First-principles data

| Compound | Symmetry | Case | Theory | Remark | Result |
|---|---|---|---|---|---|
| hydrogen-passivated Si(111) surface with one H per outermost Si atom | - | C atom (in C9H24HfN3; bonded to 3 H and C; one of 3 alike) of the adsorbed product of the step Si-H* + Hf(NEtMe)4 → Si-Hf(NEtMe)3* + HNEtMe, θ = 0.87 nm⁻² | r2SCAN ΔSCF on r2SCAN+rVV10 geometries | not checked against measurements; the product may have lower forms | shift in C 1s binding energy from that of C bonded to 3 H and another C in tetrakis(ethylmethylamino)hafnium vapour -0.30 eV; initial-state part of the C 1s shift (relative to C bonded to 3 H and C in gaseous Hf(NEtMe)4) 0.89 eV; final-state (screening) part of the C 1s shift (relative to C bonded to 3 H and C in gaseous Hf(NEtMe)4) -1.19 eV |
| Cl-atom loss on electron ionization of gaseous SO2Cl2 (products: SO2Cl⁺ + Cl + 2 e⁻) | - | - | B2GP-PLYP-D3(BJ)//ωB97X-D3(BJ) | not checked against measurements | thermodynamic threshold energy at 0 K 12.34 eV |
| gaseous borazine | - | N atom (bonded to H and 2 B; one of 3 alike), isolated molecule | r2SCAN ΔSCF on r2SCAN+rVV10 geometries | - | nitrogen 1s ionisation energy referred to the vacuum level and calibrated against one measured line 404.51 eV; N 1s core-level shift with respect to N bound to 3 H atoms in gaseous NH3 -1.01 eV; N 1s BE shift, initial-state part (reference: N bonded to 3 H in gas-phase NH3) 0.21 eV; screening term in ΔEB(N 1s) relative to N bound to 3 H in NH3(g) -1.22 eV |
| clean TiN(100) surface | - | surface Ti atom (bonded to 5 N, and to Si of the adsorbate; 0.1 Å below the adsorbate-free surface's top heavy atom) beside reacted Si(nPr)Cl3 (split into C3H7Cl2Si (on Ti) and Cl (on Ti)), θ = 0.86 nm⁻² | RPBE ΔSCF on r2SCAN+rVV10 geometries | its lab check passed, but had no case like this; its calibration, in a metal, may not carry over; other products may be lower | binding energy of the Ti 2p3/2 photoemission line (zero at the Fermi level, calibrated using one measured line) 454.71 eV |
| a-Al2O3 with a surface OH coverage of 7.2 per nm² | - | reaction O-[C3H9Si]* + Mo(MeCp)(CO)2(NO) → O-Mo(CO)2(NO)* + [C3H9Si]MeCp (Mo(MeCp)(CO)2(NO) = dicarbonyl(methylcyclopentadienyl)(nitrosyl)molybdenum) at a full inhibitor layer of (dimethylamino)trimethylsilane (bound by SiMe3(NMe2) + H* → SiC3H9* + C2H7N; 2.7 per nm²), 10 Pa gas pressure, 1.11 nm² cell | transition-state theory on optB88-vdW//r2SCAN+rVV10 | not checked against measurements; one patch of a glass that a learned potential made; the slab has a lower form; with estimated vibrations | log10 of the net rate per site in s⁻¹ at 150 °C, ignoring competing reactions -31.3; log10 of the net rate per site in s⁻¹ at 250 °C, ignoring competing reactions -25.9; log10 of the net rate per site in s⁻¹ at 350 °C, ignoring competing reactions -22.1 |
| SnS monolayer (SnS structure type) | - | εxx = εyy = -1%, geometry optimized from a polar structure | PBEsol | not checked against measurements | VBM relative to the vacuum level above -4.402 eV; E_CBM − E_vac (top side) -3.173 eV |
| gas-phase reaction Y(tBu)3 → YH(tBu)2 + Me2C=CH2 | - | - | PBE0-D3(BJ) | - | transition-state imaginary wavenumber (magnitude) 463 1/cm; transition-state C-H bond length (bond being broken) 1.822 Å; transition-state Y-C bond length (bond being broken) 2.472 Å; Y-H distance of the forming bond at the TS 2.025 Å |
| diamond-cubic Ge | Fd-3m | S on Ge's site, net spin 0 μB at charge +2 and 1 μB at charge +1 | r2SCAN | such energies were too low in their lab check | vertical emission energy for radiative electron capture at charge state +2 0.40 eV; vertical electron photoionization energy of the defect in charge state +1 0.44 eV |
| Au ad-cluster of 2 atoms on Cu(100) | - | most stable three-dimensional or standing geometry | r2SCAN+rVV10 | - | min. d(Au–Au), intracluster 2.52 Å; minimum distance to surface Cu atoms 2.52 Å; total Bader charge of the cluster -0.50 e; total Hirshfeld spin moment of the cluster 0.0 Bohr magnetons; adhesion energy relative to the free cluster frozen in its supported geometry (positive = bound) 3.34 eV |
| formation of a rearranged CF3CFCF2CF3⁺ ion via e⁻ + C4F10 → CF3CFCF2CF3⁺ + F + 2e⁻ in the gas phase | - | parent molecule: decafluorobutane | ωB97M-V//ωB97X-D3(BJ) | - | thermodynamic threshold energy at 0 K 14.28 eV |
| a shorted capacitor of polar (Pca21) Hf0.5Zr0.5O2 (001) between Mo(110) electrodes | - | 8 cation planes thick, ordered alloy, bcc Mo strained to fit the film, abrupt single-domain model, polarization counted from cubic fluorite, polarized from bottom to top, with one O vacancy between cation planes 2 and 3 from the bottom, on a site that is threefold in the bulk, one per 79 Å², neutral cell | RPBE on r2SCAN+rVV10 geometries | not checked against measurements | formation energy of a vacancy with respect to O2 at 0 K, without correction 5.63 eV |
| freestanding (111)-oriented ZrO2 thin film 5 cation layers thick, cut from the ferroelectric orthorhombic Pca2_1 phase | - | c as the polar axis, uptake of 4 HF per surface in a 46 Å² cell | one-shot HSE06 on r2SCAN+rVV10 orbitals and geometries | not checked against measurements; includes the effect of the field from its faces' net charge | slab energy in excess of the bulk crystal and free HF at 0 K, divided by the total area of both surfaces -0.781 J/m^2; ΔE vs. bulk m-phase (P21/c) and free HF at 0 K -160.8 meV per cation; [E(slab + n HF) − E(bare slab) − n E(HF)]/n -1.447 eV |
| Si-C bond breaking in the Si(OH)3-CH2SiH3 model cluster for SiC or SiCO (etch species: OH⁻, solvent: water) | - | 3 additional explicit H₂O, etchant at 1 mol L⁻¹, associative reaction path | LC-ωPBE-D3(BJ)/SMD//B3LYP-D4 | this method missed its lab check | G_rel of the reactant complex (RC) at 25 °C, with the infinitely separated reactants set to zero -1.8 kJ/mol; Gibbs energy of activation Δ‡G for TS1 measured from the isolated reactants (formation of the Si-O bond, 25 °C) 54.0 kJ/mol; G(adduct intermediate) − G(separated reactants) at 25 °C 37.5 kJ/mol; Gibbs free energy of TS2 (Si–C bond cleavage with H transfer) relative to the separated reactants at 25 °C 108.9 kJ/mol; ΔG of the product complex vs. separated reactants (25 °C) -84.5 kJ/mol |
| gaseous SiMe2(SiH3) | - | name: dimethyl(silyl)silicon | binary-encounter-Bethe (BEB) theory on Hartree-Fock orbitals with an ωB97M-V threshold | not checked against measurements | peak electron-impact TICS 14.0 Å²; position of the maximum in the electron ionisation cross-section 63 eV |
| gas-phase reaction CuCp + H2O → Cu(OH) + CpH | - | - | CCSD(T)//PBE0-D3(BJ) | not checked against measurements; a large T1 diagnostic | reaction enthalpy ΔHr at T = 298 K 90.7 kJ/mol |
| RhAl | Pm-3m | in shear on (112) along [-1-11], other stresses relaxed | r2SCAN | - | shear-induced dilatation at 1.4% shear strain 0.0 %; shear-induced dilatation at 3.5% shear strain 0.1 %; shear-induced dilatation at 7% shear strain 0.3 %; shear-induced dilatation at 10.5% shear strain 0.6 %; shear-induced dilatation at 14% shear strain 0.9 %; shear-induced dilatation at 17.5% shear strain 1.2 % |
| amorphous indium gallium zinc oxide with an atomic ratio of In:Ga:Zn = 2:1:2 | - | In atom (neighbours O at 2.10, 2.12, 2.15, 2.24 and 2.32 Å; nearest metal Zn at 2.99 Å; 3.68 Å from the defect) at interstitial H (charge 0; as H on metal; nearest metals Zn at 1.7 Å, Zn at 1.8 Å, In at 2.9 Å, In at 3.3 Å and In at 3.5 Å) | LAK on r2SCAN geometries | a learned potential made the glass; the structure isn't a minimum in HSE06; the isotropic part lacks core polarization; this form is never the stable one in HSE06 | a_iso(¹¹⁵In) -43.7 MHz; ¹¹⁵In HFCC (smallest-magnitude principal component) -42.9 MHz; principal hyperfine parameter Aii of ¹¹⁵In (second largest in magnitude) -43.6 MHz; principal value of A(¹¹⁵In) with the largest magnitude -44.5 MHz |
| the gas-phase protolysis Ti(N(CH3)2)4 + N2H4 → Ti(N(CH3)2)3(NH2NH) + HN(CH3)2 | - | - | transition-state theory with Eckart tunneling on r2SCAN-D4//ωB97X-D3(BJ) | the same calculation in ωB97M-V missed its lab check on rates | log10 of the high-pressure-limit rate constant (cm³ molecule⁻¹ s⁻¹) at 100 °C -19.3; log10 of the high-pressure-limit rate constant (cm³ molecule⁻¹ s⁻¹) at 200 °C -18.6; log10 of the high-pressure-limit rate constant (cm³ molecule⁻¹ s⁻¹) at 300 °C -18.0; log10 of the high-pressure-limit rate constant (cm³ molecule⁻¹ s⁻¹) at 400 °C -17.5 |
| wurtzite gallium(III) nitride | P63mc | Ga_N, +3 charge state, S = 1/2, symmetry close to Cs | HSE06 | this charge is never the stable one | net unpaired spin on all gallium atoms combined 0.65 electrons; net unpaired spin on all nitrogen atoms combined 0.35 electrons |
| silylation channel of the gas-phase InCl3 + SiH4 reaction leading to In(SiH3)Cl2 + HCl | - | - | ωB97M-V//ωB97X-D3(BJ) | not checked against measurements | activation enthalpy ΔH‡ at 298 K for the singlet pathway from isolated reactants 142.7 kJ/mol |
| Ir(111) surface with a 1/4 ML (2×2) oxygen overlayer in fcc hollow sites | - | C atom (in C10H10Co2O4; bonded to H, C and Co, and to Ir of the surface) of reacted dicobalt hexacarbonyl tert-butylacetylene (split into C10H10Co2O4 (on Ir), CO (on Ir and O) and CO2 (with O from the slab, with no bond to the surface)), θ = 0.98 nm⁻² | r2SCAN ΔSCF on r2SCAN+rVV10 geometries | its lab check passed, but had no case like this; other products may be lower | binding energy of the C 1s photoemission line (zero at the Fermi level, calibrated using one measured line) 283.03 eV |
| α-quartz silicon dioxide | P3221 | Se_O, lowest-energy configuration for each charge state | r2SCAN | not checked against measurements | Ω_rel at q = 0 30.4 Å³; dE_f/dε for biaxial strain in the (001) plane, tension positive, q = 0 -132 meV/%; dE_f/dε for uniaxial stress ∥ [100] (ε > 0 in tension, q = 0, min. over orientations) -91 meV/%; strain derivative of the defect formation energy for uniaxial stress along [100] (tensile strain positive), charge state 0, maximum over defect orientations -35 meV/% |
| Ru(0001), with a quarter layer of O in hcp hollows (2×2) | - | C atom (bonded to 3 H and Al) of intact adsorbed AlMe3, coverage 0.99 per nm² | r2SCAN ΔSCF on r2SCAN+rVV10 geometries | its lab check passed, but had no case like this; partly dissociated, with a bond stretched by over 18%; at best metastable, as a reacted form is lower | binding energy of the C 1s photoemission line (zero at the Fermi level, calibrated using one measured line) 283.33 eV |
| CaTiO3 (perovskite, 8 f.u. cell, 4 La in place of Ca, 4 Al in place of Ti) | - | single SQS, relaxed to zero stress | PBEsol | not checked against measurements; the perovskite cell's tilts and polarity may come from its cation order | energy measured from the phase-separated perovskites 0.5 CaTiO3 + 0.5 LaAlO3 65.2 meV per formula unit |
| the aqueous equilibrium [Ni(H2O)6]²⁺ + CH2N5⁻ ⇌ [Ni(CH2N5)(H2O)5]⁺ + H2O | - | ligand, in any protonation state: 5-aminotetrazolate | PBE0-D3(BJ)/SMD//B3LYP-D4 with 12 explicit outer waters | the same calculation in ωB97M-V/SMD missed its lab check; the method's mean absolute error on like measurements is 2.2 log units | log10 of the complex formation constant at 25 °C 4.6 |
| cyclo[C(CH2CH3)(SiI3)CHCHCHCH] adsorbed on Si-terminated NiSi2(111) | - | - | detailed balance with unit sticking on optB88-vdW//rev-vdW-DF2 | the same calculation in rev-vdW-DF2 missed its lab check on binding energies | log₁₀ of the desorption rate coefficient in s⁻¹ at 200 °C 7.4; log₁₀ of the desorption rate coefficient in s⁻¹ at 300 °C 9.6; log₁₀ of the desorption rate coefficient in s⁻¹ at 400 °C 11.1 |
| nitrogen incorporated in place of oxygen in the amorphous InGaZnO4 network | - | oxygen site, original nearest neighbors: Ga 1.83 Å, Zn 1.93 Å, Zn 1.96 Å | r2SCAN | a learned potential made the glass; not checked against measurements, and a related check on crystals missed; one site in one model | energy of reaction of ½N2 with the oxygen vacancy of charge 0 to give a filled site of charge -1 (Fermi level at the bottom of the conduction band, negative if energetically favourable) 0.41 eV; energy of reaction of ½N2 with the oxygen vacancy of charge +2 to give a filled site of charge -1 (Fermi level at the bottom of the conduction band, negative if energetically favourable) 1.38 eV |
| gas-phase dissociative ionization e⁻ + Si(iPr)Cl2 → Si(iPr)Cl⁺ + Cl + 2 e⁻ | - | - | CCSD(T)//ωB97X-D3(BJ) | not checked against measurements | thermodynamic threshold energy at 0 K 11.61 eV |
| gas-phase dissociative electron attachment e⁻ + GaMe3 → GaMe2⁻ + CH3 | - | - | r2SCAN-D4//ωB97X-D3(BJ) | not checked against measurements | thermodynamic threshold energy at 0 K 2.09 eV |
| the reaction CHC* → C2* + H* on Ni/Si-terminated NiSi(010) (axes b < a < c) | - | - | r2SCAN+rVV10//rev-vdW-DF2 | the same calculation in rev-vdW-DF2 missed its lab check; the surface itself rearranges | forward activation barrier from the adsorbed reactant 0.98 eV |
| wurtzite AlN alloyed with In at 8.33% of the cation sites | - | (0001) film, equibiaxial strain -2%, one SQS realization (Al44In4N48), single polarization domain | PBEsol | not checked against measurements | C11 391 GPa; C12 160 GPa; C13 110 GPa; C33 399 GPa; C44 95 GPa |
| added hydrogen atom in amorphous TiSi | - | average over structural realizations, tunnelling omitted | PBEsol + harmonic transition-state theory on rescaled r2SCAN geometries and vibrations | not checked against measurements; for H in metallic glasses such barriers are mostly above the measured ones; a learned potential made the glass; may be off by several orders of magnitude | log10 of the diffusion coefficient in m²/s at 25 °C -24.8; log10 of the diffusion coefficient in m²/s at 100 °C -21.1; log10 of the diffusion coefficient in m²/s at 400 °C -14.5 |